Simulation summary

Calculations on one N2 molecule in a-GeSe (at one cell's bottleneck, in a ring of 11 Ge and 5 Se atoms, centred 1.8 Å from the nearest atom of the undisturbed glass, closest contact N to Se 2.88 Å) with PBE0-D3(BJ) on r²SCAN+rVV10 geometries (remark: not checked against measurements; a learned potential made the glass; the top is approximate, as no saddle converged) yield a barrier to permeation (highest point of the easiest path through the glass, relative to the free gas) of 1.31 eV and a barrier to diffusion (highest point of the easiest path through the glass, relative to the lowest site) of 1.08 eV.

With r²SCAN on r²SCAN+rVV10 geometries, we obtain for one Kr atom in amorphous Al3O3N (remark: not checked against measurements; a learned potential made the glass; in some cells a lower path may be missing, or what the saddle joins is unconfirmed, or the top is approximate, as no saddle converged, or the gas only turns or shifts at the saddle, or one of the path's saddles is unconfirmed, so the barrier may be too low) a barrier to permeation (highest point of the easiest path through the glass, relative to the free gas, median over 5 cells) of 7.03 eV and a barrier to diffusion (highest point of the easiest path through the glass, relative to the lowest site, median over 5 cells) of 4.48 eV.

Calculations on one Kr atom in a-Y₂Si₂O₇ (at one cell's bottleneck, in a ring of 2 Y, 5 Si and 7 O atoms, centred 1.41 Å from the nearest atom of the undisturbed glass, closest contact Kr to O 2.57 Å) with PBE0-D3(BJ) on r²SCAN+rVV10 geometries (remark: not checked against measurements; a learned potential made the glass; bonds of the glass change; a lower path may be missing) yield a barrier to permeation (highest point of the easiest path through the glass, relative to the free gas) of 3.97 eV and a barrier to diffusion (highest point of the easiest path through the glass, relative to the lowest site) of 3.12 eV.

With PBE0-D3(BJ) on r²SCAN+rVV10 geometries, we obtain for one Xe atom in amorphous TiSi2O6 (at one cell's bottleneck, in a ring of 3 Ti, 6 Si and 9 O atoms, centred 1.66 Å from the nearest atom of the undisturbed glass, closest contact Xe to Ti 2.81 Å) (remark: not checked against measurements; a learned potential made the glass) a barrier to permeation (highest point of the easiest path through the glass, relative to the free gas) of 2.27 eV and a barrier to diffusion (highest point of the easiest path through the glass, relative to the lowest site) of 2.56 eV.

Calculations on one Ar atom in a-InGaZnO₄ (one amorphous cell, at the diffusion path's bottleneck, nearest atom 0.75 Å from its center in the gas-free matrix, minimum penetrant–matrix distance Ar–In 2.70 Å) with r²SCAN+rVV10 (remark: not checked against measurements; a learned potential made the glass; bonds of the glass change; the gas only turns or shifts at the saddle; a lower path may be missing) yield a barrier to permeation (highest point of the easiest path through the glass, relative to the free gas) of 4.35 eV, a barrier to diffusion (highest point of the easiest path through the glass, relative to the lowest site) of 2.74 eV and a zero-point correction to the barrier to permeation of 0.03 eV.

Calculations on one He atom in amorphous GeO2 (at one cell's bottleneck, in a ring of 8 Ge and 8 O atoms, centred 1.98 Å from the nearest atom of the undisturbed glass, closest contact He to O 2.28 Å) with r²SCAN on r²SCAN+rVV10 geometries (remark: not checked against measurements; a learned potential made the glass) yield a barrier to permeation (highest point of the easiest path through the glass, relative to the free gas) of 0.47 eV and a barrier to diffusion (highest point of the easiest path through the glass, relative to the lowest site) of 0.48 eV.

With rev-vdW-DF2 on r²SCAN+rVV10 geometries, we obtain for one Kr atom in amorphous Al2SiO5 (at one cell's bottleneck, in a ring of 4 Al, 2 Si and 6 O atoms, centred 1.37 Å from the nearest atom of the undisturbed glass, closest contact Kr to Al 2.60 Å) (remark: not checked against measurements; a learned potential made the glass; bonds of the glass change) a barrier to permeation (highest point of the easiest path through the glass, relative to the free gas) of 4.43 eV and a barrier to diffusion (highest point of the easiest path through the glass, relative to the lowest site) of 3.95 eV.

With rev-vdW-DF2 on r²SCAN+rVV10 geometries, we obtain for one H2O molecule in a-CaMgSi₂O₆ (one amorphous cell, at the diffusion path's bottleneck, nearest atom 1.93 Å from its center in the gas-free matrix, minimum penetrant–matrix distance H–O 1.53 Å) (remark: not checked against measurements; a learned potential made the glass; bonds of the glass change; for the intact gas, which may also react with the glass; a lower path may be missing) a barrier to permeation (highest point of the easiest path through the glass, relative to the free gas) of 0.49 eV and a barrier to diffusion (highest point of the easiest path through the glass, relative to the lowest site) of 1.68 eV.

Calculations on one Ar atom in amorphous Na2Si2O5 (at one cell's bottleneck, in a ring of 2 Na, 4 Si and 6 O atoms, centred 2.14 Å from the nearest atom of the undisturbed glass, closest contact Ar to O 2.58 Å) with PBE0-D3(BJ) on r²SCAN+rVV10 geometries (remark: not checked against measurements; a learned potential made the glass) yield a barrier to permeation (highest point of the easiest path through the glass, relative to the free gas) of 1.67 eV and a barrier to diffusion (highest point of the easiest path through the glass, relative to the lowest site) of 1.91 eV.

Calculations on one H2 molecule in amorphous In2O3 (at one cell's bottleneck, in a ring of 4 In and 4 O atoms, centred 1.74 Å from the nearest atom of the undisturbed glass, closest contact H to O 1.67 Å) with PBE0-D3(BJ) on r²SCAN+rVV10 geometries (remark: not checked against measurements; a learned potential made the glass; bonds of the glass change; for the intact gas, which may also react with the glass) yield a barrier to permeation (highest point of the easiest path through the glass, relative to the free gas) of 1.85 eV and a barrier to diffusion (highest point of the easiest path through the glass, relative to the lowest site) of 1.95 eV.

Calculations on one N2 molecule in a-Zr₂Al₂O₇ (at one cell's bottleneck, in a ring of 1 Al, 3 Zr and 4 O atoms, centred 1.84 Å from the nearest atom of the undisturbed glass, closest contact N to O 2.18 Å) with r²SCAN on r²SCAN+rVV10 geometries (remark: not checked against measurements; a learned potential made the glass; bonds of the glass change; for the intact gas, which may also react with the glass; the gas is partly an ion, which semilocal DFT favours; the barrier is only a lower bound for its path; a lower path may be missing) yield a barrier to permeation (highest point of the easiest path through the glass, relative to the free gas) of 5.20 eV and a barrier to diffusion (highest point of the easiest path through the glass, relative to the lowest site) of 3.72 eV.

With PBE0-D3(BJ) on r²SCAN+rVV10 geometries, we obtain for one triplet O2 molecule in a-Al₂O₃ (bottleneck of one cell, d(center–nearest atom) = 1.27 Å in the unperturbed host, guest–host d_min = 2.14 Å for O···O) (remark: not checked against measurements; a learned potential made the glass; bonds of the glass change; the search can miss sites where the gas takes an electron or reacts; for the intact gas, which may also react with the glass; the gas only turns or shifts at the saddle; the gas is partly an ion, which semilocal DFT favours; the barrier is only a lower bound for its path; a lower path may be missing) a barrier to permeation (highest point of the easiest path through the glass, relative to the free gas) of 5.05 eV and a barrier to diffusion (highest point of the easiest path through the glass, relative to the lowest site) of 4.37 eV.

With rev-vdW-DF2 on r²SCAN+rVV10 geometries, we obtain for one He atom in a-GeSe₂ (one amorphous cell, at the diffusion path's bottleneck, nearest atom 2.21 Å from its center in the gas-free matrix, minimum penetrant–matrix distance He–Se 2.81 Å) (remark: not checked against measurements; a learned potential made the glass) a barrier to permeation (highest point of the easiest path through the glass, relative to the free gas) of 0.35 eV and a barrier to diffusion (highest point of the easiest path through the glass, relative to the lowest site) of 0.39 eV.

With r²SCAN on r²SCAN+rVV10 geometries, we obtain for one H2O molecule in amorphous ZrSiO4 (at one cell's bottleneck, in a ring of 4 Zr, 2 Si and 6 O atoms, centred 2.03 Å from the nearest atom of the undisturbed glass, closest contact H to O 1.63 Å) (remark: not checked against measurements; a learned potential made the glass; for the intact gas, which may also react with the glass; a lower path may be missing) a barrier to permeation (highest point of the easiest path through the glass, relative to the free gas) of 1.09 eV and a barrier to diffusion (highest point of the easiest path through the glass, relative to the lowest site) of 2.24 eV.

With rev-vdW-DF2 on r²SCAN+rVV10 geometries, we obtain for one H2O molecule in amorphous Hf2Si2O5N2 (at one cell's bottleneck, centred 1.69 Å from the nearest atom of the undisturbed glass, closest contact H to O 1.40 Å) (remark: not checked against measurements; a learned potential made the glass; bonds of the glass change; for the intact gas, which may also react with the glass; the gas reacts beyond the saddle; a lower path may be missing) a barrier to permeation (highest point of the easiest path through the glass, relative to the free gas) of 2.65 eV and a barrier to diffusion (highest point of the easiest path through the glass, relative to the lowest site) of 4.28 eV.

With r²SCAN+rVV10, we obtain for one triplet O2 molecule in a-Ga₂O₃ (remark: not checked against measurements; a learned potential made the glass; the search can miss sites where the gas takes an electron or reacts; in some cells the gas only turns or shifts at the saddle, or the gas is partly an ion, which semilocal DFT favours, or some of the gas's spin passes to the glass, or the barrier is only a lower bound for its path, or a lower path may be missing) a barrier to permeation (highest point of the easiest path through the glass, relative to the free gas, median over 5 cells) of 3.04 eV, a barrier to permeation with zero-point energy (highest point of the easiest path through the glass, relative to the free gas, median over 5 cells) of 3.09 eV, a barrier to diffusion (highest point of the easiest path through the glass, relative to the lowest site, median over 5 cells) of 2.50 eV and a barrier to diffusion with zero-point energy (highest point of the easiest path through the glass, relative to the lowest site, median over 5 cells) of 2.50 eV.